First-principles data

Al4 Ru2 Sc3 Ti3 (I4/mmm) by DFT (LDA) => D(E) averaged from about 0.4 eV below to about 0.4 eV above EF 0.831 states/eV per atom
Au1 Pd1 (R3̄m) by DFT-r2SCAN => D(E) averaged from about 0.4 eV below to about 0.4 eV above EF 0.748 states/eV per atom, highest Γ-point phonon frequency of the simulation cell 189.8 cm-1